DFT (LDA) predicts that a two-dimensional structure of S2 W1 (uniaxial Δa/a0 = +6%, with a the shortest lattice vector) has an average DOS within approximately ±0.2 eV of the Fermi level of 0.366 states/eV per atom.
DFT-PBEsol predicts that fcc Cu has an average DOS within approximately ±0.2 eV of the Fermi level of 0.296 states/eV per atom and an average vF of 10.99 10⁵ m/s.
MS2 predicts that In3 Pd2 (space group P-3m1, No. 164) (remark: doubtful: the average over energy may be far from the value at the Fermi level itself, and can even change the other way) has an average DOS within approximately ±0.2 eV of the Fermi level of 0.279 states/eV per atom.
DFT-r2SCAN predicts that Nb2MoRu3Si3 (space group Amm2) has an average DOS within approximately ±0.2 eV of the Fermi level of 0.652 states/eV per atom.
WC gives Co3 Fe1 Ni3 Pd1 (space group P-4m2, No. 115) an average DOS within approximately ±0.2 eV of the Fermi level of 1.118 states/eV per atom, a spin polarization near the Fermi level of -67.30 % and a maximum site-projected spin moment of 2.568 μB.
DFT-PBEsol predicts that Ge1 Pt1 (space group P213, No. 198) has an average DOS within approximately ±0.2 eV of the Fermi level of 0.313 states/eV per atom.
DFT (LDA) predicts that Ge1 Nb1 Si1 Ta1 (space group Pmm2, No. 25) (under 6 GPa) has an average DOS within approximately ±0.2 eV of the Fermi level of 0.368 states/eV per atom.
DFT-PBE gives Hf3 N5 Zr2 (space group R-3m, No. 166) an average DOS within approximately ±0.2 eV of the Fermi level of 0.334 states/eV per atom.